Simulation summary

- (010) orthorhombic LiBC5 surface (Amm2), 3.8-Å-thick slab: DFT (PBE) N(E) within ~0.2 eV of E_F 0.171 states/eV per atom
- Sn3ZrSe8, free-standing 2D crystal: DFT (PBE) computed E_gap 0.26 eV
- tetragonal CuZrSiAs (P4/nmm), Sn_As, 1/8 substitution: r2SCAN meta-GGA ΔE_sub 1.70 eV
- ZnTe (F-43m): RPBE G_Hill 22.00 GPa, E_Hill 56.66 GPa, C11 63.92 GPa, C12 34.79 GPa, C44 29.00 GPa, Poisson's ratio (Voigt–Reuss–Hill average) 0.288 [experimental value: shear modulus = 23.5 GPa, Young's modulus = 61.1 GPa, C11 = 71.34 GPa (cubic, single crystal, 298 K, constant E), C12 = 40.7 GPa (300 K), C44 = 31.2 GPa (cubic), Poisson's ratio = 0.3]